Simulation summary

[r²SCAN] BaSrNb₂O₇ (#36): formation energy per atom = -3.19 eV per atom
[HSE] cubic rubidium niobate: net spin moment = 0.00 Bohr magnetons per atom
[isotropic Eliashberg theory in PBEsol] Li4CuAs2 (R3m): superconducting Tc within the isotropic approximation to Eliashberg theory = 0.0 K
[HSE] Ag2BaSiTe4 (I222): calculated band gap = 0.71 eV
[r²SCAN] potassium zirconate (K₂ZrO₃) (#36): density = 3.37 g/cm3, atomization energy per atom = 5.34 eV per atom; vs measured: K2ZrO3 (Pnma): density = 3.3 g/cm³ (single crystal, X-ray density, X-ray diffraction)
[r²SCAN] Ca4Ga2As2S3 (R-3m): density = 3.58 g/cm3, energy relative to the most stable decomposition products = 1 meV atom⁻¹, atomization energy per atom = 4.30 eV per atom
[GGA-PBEsol] La₃RhIn₅ (#189): electrical resistivity at 300 K = 84.3 micro-ohm cm
[r2SCAN+D3] GaCl (Fm-3m): net spin moment = 0.00 Bohr magnetons per atom